DFT results

| compound | symmetry | theory | effective mass of electrons [mₑ] |
|---|---|---|---|
| Ba3ZrHf2O9 | P4/mmm | GGA-PBEsol | 0.51 |